DFT results

CoMnLaP2 (#119) (on the lattice of SrMnCoP2) was studied in DFT (PBEsol) (remark: without LO-TO splitting), where its highest-frequency Γ mode without LO–TO splitting equals 429 cm-1.

BiCa2Br (#166) (+1% uniaxial strain along [0001]) was studied in hybrid DFT (HSE06) (remark: without LO-TO splitting), where its highest-frequency Γ mode without LO–TO splitting equals 200 cm-1.

Ni2PtCoFe2 (#99) (-2.4% biaxial strain in the (110) plane) was studied in DFT (PBEsol), where its density of states within about 0.2 eV of the Fermi energy equals 1.043 states/eV per atom, its near-E_F spin polarization equals -57.34 %, its maximum local spin moment equals 2.677 Bohr magnetons, its total energy per atom referenced to zero strain equals 11.54 meV atom⁻¹ and its average in-plane stress (σ_xx + σ_yy)/2 (tensile > 0) equals -6.918 GPa.

Ag4FrBr5 (#71) (on the lattice of FrK4Br5) was studied in PET-MAD-S 1.6 (machine-learned potential), where its lowest optical phonon frequency at Γ (imaginary shown as negative) equals -71.58 cm-1.

Ga2SeS (#8) was studied in PBEsol+D3, where its calculated minimum vertical band gap equals 1.681 eV.

Within PET-OMAD-S+D3(BJ) (machine-learned potential), In5P4As (#119) is found to have a bulk modulus of 67 GPa.

CdBeO2 (#122) (-2% uniaxial strain along [100]) was studied in hybrid DFT (HSE06), where its calculated band gap equals 2.86 eV.

BeMnGeSiAs4 (#82) was studied in HSE03, where its cell volume per atom equals 21.4 Å³/atom.

Within DFT (PBEsol), CaLaPdZn (Amm2) is found to have a bulk modulus of 52 GPa.

Within PET-OMat-S (machine-learned potential), W5V3 (#229) (+1.5% biaxial strain in the (110) plane, other dimensions held) is found to have a lowest optical phonon frequency at Γ (imaginary shown as negative) of 135.0 cm-1.

Within DFT (PBEsol), Li2NbSbO6 (R-3) is found to have an ε(0) of 30.8.

CdMgSSe (#156) (at 3 GPa) was studied in DFT (PBEsol), where its lowest optical phonon frequency at Γ (imaginary shown as negative) equals 23.71 cm-1, its average high-frequency dielectric constant equals 5.474 and its isotropically averaged refractive index n(λ → ∞) equals 2.340.

Within r2SCAN+rVV10, AlGa2In2As5 (#119) (on the lattice of In2Ga2AlSb5) is found to have a calculated band gap of 0.00 eV.

PtPd2Se6 (#148) was studied in DFT (LDA) (remark: doubtful: it includes the strain energy of another functional's geometry), where its mixing enthalpy with respect to P-3m1 PdSe2 and P-3m1 PtSe2 equals 0.592 meV atom⁻¹.

Al3CaSr2 (#123) (on the lattice of Sr2CaMg3) was studied in DFT (PBEsol), where its density of states within about 0.2 eV of the Fermi energy equals 0.638 states/eV per atom, its unscreened plasma energy averaged over polarisation directions equals 4.506 eV, its intraband plasma frequency ω_p (E ∥ ab) equals 4.870 eV, its c-axis Drude plasma frequency equals 3.674 eV, its bulk resistivity × MFP, directional mean equals 15.70 10⁻¹⁶ Ω m² and its product of resistivity and electron mean free path in the ab plane equals 14.44 10⁻¹⁶ Ω m².

α-elemental boron (#166) (+1.2% biaxial strain in the (0001) plane) was studied in DFT (PBEsol) (remark: without LO-TO splitting), where its highest-frequency Γ mode without LO–TO splitting equals 1166 cm-1.

Within DFT (r2SCAN), HgAg2GeS3Te (#8) (remark: doubtful: the gap is so narrow that the bands may be inverted) is found to have a m_e* of 0.09 m_e.

Al4Ga3InSr2Ba2 (#107) (+1.5% shear strain between [110] and [001]) was studied in rev-vdW-DF2, where its density of states within about 0.4 eV of the Fermi energy equals 0.366 states/eV per atom.

Within PET-MAD-S 1.6 (machine-learned potential), Ga2MoTi3 (#123) is found to have an elastic modulus C44 of 44.32 GPa, a ν_H of 0.361, a v_L (polycrystal) of 5.065 km/s, a transverse wave speed c_T in a polycrystalline solid of 2.361 km/s and a Θ_D (elastic) of 315.6 K.

Ir2MoZr3 (#65) was studied in hybrid DFT (HSE06), where its calculated band gap equals 0.00 eV.

Within DFT (r2SCAN), PbMgCs2S4 (#121) is found to have a reciprocal of the direction-averaged inverse hole effective mass of 0.847 m_e.

BaAgAl6 (P4/mmm) was studied in PBEsol+D3(BJ) (remark: doubtful: it includes the strain energy of another functional's geometry), where its formation energy equals -0.14 eV/atom.

Pt10TaHf (#12) (-3% biaxial strain in the (001) plane) was studied in HSEsol, where its calculated band gap equals 0.00 eV.

When BS (rhombohedral (r-BS), R-3m) is measured, the optical gap is 3.1 eV (powder, absorption onset at 400 nm, p-type, UV-vis absorption). BS (Fmm2) was studied in HSE06+D3, where its calculated band gap equals 3.06 eV.